First-principles data

compound; space group; case; method; remark; result
rhombohedral ScGeSbTe₄; R3m; neutral Sc-on-Sb antisite defect (ScSb), 28-atom supercell; LDA; doubtful; density of states within about 0.4 eV of the Fermi energy 0.180 states/eV per atom
trigonal intermetallic CoPdNi (112̄0); P3m1; 3.9 Å thick film; GGA-PBEsol; -; "average nearest-neighbor distance 2.371 Å; film thickness (nucleus to nucleus) 2.716 Å; minimum atomic pair distance r_min 2.185 Å"
Cu2CdTiS4; I-42m; -; r²SCAN; doubtful: it includes the strain energy of another functional's geometry; E_form -0.88 eV per atom
Nb3Mo3C5N; P31m; -; SevenNet-l3i5 (machine-learned potential); -; bulk elastic modulus 218 GPa